Calculated properties

formula & space group & system & method & volume [Å³ per atom] \\
\hline
Rh3PtAl4 & Pmmm & at 6 GPa & DFT-LDA & 12.9 \\
orthorhombic TiRh$_5$ & Cmmm & P = 10 GPa & DFT-LDA & 13.0 \\
Li4HgN2 & R-3m & - & r2SCAN meta-GGA & 11.0 \\
orthorhombic WRuCoNi & Pmmm & - & PET-OMat-S (machine-learned potential) & 12.7 \\